Calculated properties

According to rev-vdW-DF2//r²SCAN+rVV10, the reaction N-H* + Ru(C6H6)(chd) → N-Ru(chd)(C6H6·H)* (Ru(C6H6)(chd) = (benzene)(1,3-cyclohexadiene)ruthenium) on β-Si3N4(0001) with 6.0 OH and 6.0 NH per nm² (1.50 nm² cell) (remark: not checked against measurements; other bonds change too; the path runs on past a lower product; the slab has a lower form) has a ΔE$_{rxn}$ (separated reactants → adsorbed products) of 2.57 eV.